* Au1 Ca4 Ga3 (Pmm2, no. 25), neutral missing Ca atom (next to 2 Au and 5 Ga), simulation box of 32 atoms: r²SCAN average displacement of first-nearest-neighbor atoms away from the defect site 0.019 angstrom, maximum host-atom displacement Δr_max 0.200 angstrom
* Be1 Te2 Zn1 (Cm, no. 8), neutral missing Te atom (site 3 of 4), simulation box of 32 atoms: r²SCAN average displacement of first-nearest-neighbor atoms away from the defect site -0.106 angstrom, maximum host-atom displacement Δr_max 0.837 angstrom
* Ni12 Ti1 (I4/mmm, no. 139), neutral missing Ni atom (10-fold site), simulation box of 26 atoms: PBEsol average displacement of first-nearest-neighbor atoms away from the defect site -0.064 angstrom, maximum host-atom displacement Δr_max 0.149 angstrom
* Al2 In2 N1 P3 (Pmm2, no. 25), neutral antisite N on the P sublattice (site 1 of 2), simulation box of 32 atoms: r²SCAN average displacement of first-nearest-neighbor atoms away from the defect site -0.309 angstrom, maximum host-atom displacement Δr_max 0.346 angstrom
* Cl1 K1, neutral missing K atom, simulation box of 32 atoms: r²SCAN average displacement of first-nearest-neighbor atoms away from the defect site 0.109 angstrom, maximum host-atom displacement Δr_max 0.109 angstrom
* Al2 Cu3 Pt2 (R3m, no. 160), neutral missing Cu atom (next to 6 Al and 6 Cu), simulation box of 28 atoms: r²SCAN average displacement of first-nearest-neighbor atoms away from the defect site -0.012 angstrom, maximum host-atom displacement Δr_max 0.057 angstrom
* C1 Ge3 Si3 Sn1 (Pmm2, no. 25), neutral missing Ge atom (next to 2 Si and 2 Sn), simulation box of 32 atoms: r²SCAN average displacement of first-nearest-neighbor atoms away from the defect site -0.455 angstrom, maximum host-atom displacement Δr_max 1.760 angstrom
* NbW2Mo8 (C2/m), neutral W vacancy, 33-atom cell: r²SCAN average displacement of first-nearest-neighbor atoms away from the defect site -0.009 angstrom, maximum host-atom displacement Δr_max 0.036 angstrom